## Zn<sub>6</sub>Ga<sub>5</sub>Al (No. 12)
r2SCAN results
zz component of the Al electric-field-gradient tensor in its principal axis system: -2.46 ×10²¹ V/m²
Al-site field-gradient asymmetry parameter: 0.08
absolute value of eQV_zz/h at the aluminum nucleus: 8.73 MHz
highest-frequency Al NQR line: 2.61 MHz

## Ca<sub>3</sub>MgAg<sub>2</sub> (No. 123)
r2SCAN results
R(450 nm): 60 %
R(550 nm): 59 %
R(633 nm): 66 %
R(650 nm): 67 %